formula, space group, system, method, remark, result
4H-SiC, P63mc, "Fe on Si's site, 4H polytype, hexagonal (h) Si site, neutral, averaged over directions", r2SCAN + T-matrix and Boltzmann transport, this method missed its lab check, "lattice thermal conductivity at 300 K for a defect concentration of 1 × 10¹⁷ cm⁻³ 428 W/mK; phonon heat conductivity for 1 × 10¹⁸ defects per cubic centimetre at 300 K 422 W/mK; κph (T = 300 K, n_def = 1 × 10¹⁹ cm⁻³) 379 W/mK; phononic thermal conductivity at 300 K with 1 × 10²⁰ defects per cubic centimeter 249 W/mK; kL (300 K, defect conc. 1e21 cm⁻³) 120 W/mK"
sapphire (alumina), -, "P-on-O substitution, charge 0, 1 unpaired e⁻, defect conc. 1E20/cm³", HSE06 (partly with r2SCAN force constants) + T-matrix and Boltzmann transport, the same calculation in r2SCAN missed its lab check; leaves out scattering by the defect's spin or reorientation, in-plane (⊥ c) lattice thermal conductivity at 300 K 27.9 W/mK; c-axis lattice thermal conductivity κL at 300 K 28.6 W/mK
indium gallium zinc oxide, R3m, "Ta-on-In substitution, ordered host, defect charge +2, defect density 1E20/cm³, carrier scattering of phonons omitted, direction-averaged", r2SCAN + T-matrix and Boltzmann transport, "this method missed its lab check on dopants that give free carriers; the defect's scattering is probably a little low; the real, disordered material conducts heat much less well", lattice thermal conductivity κL at 300 K including only the force-constant perturbation of the defect 21.2 W/mK